nitrogen on the oxygen site near the interface of a-SiO2 on a-InGaZnO4, 2.5 Å deep in the a-InGaZnO4 layer measured from interface 1, bonded to 1 Ga, 1 In and 1 Zn by r²SCAN (remark: one site in one model; a metastable level in HSE06; the glass itself may hold the carrier; a nearby site is lower; a lower state of another sort isn't counted; includes a wider rearrangement of the stack; not converged with the cell's size; the same calculation in HSE06 missed its lab check) => defect level (+3/+2) above E_V of a-InGaZnO4 0.38 eV